| formula | symmetry | functional | electronic permittivity | refractive index | birefringence | reflectance below the gap | electronic polarisability [Å³ per formula unit] |
|---|---|---|---|---|---|---|---|
| CeB4O8H2Cl | Cc | hybrid DFT (HSE06) | 2.83 | 1.68 | 0.039 | 0.065 | 15.6 |